{"compound": "BST50", "space_group": "Pmm2, orthorhombic", "system": "biaxially strained by +1% in the (100) plane", "method": "rigid-ion Morse (force field)", "remark": "doubtful", "volume [Å³ per atom]": 12.6}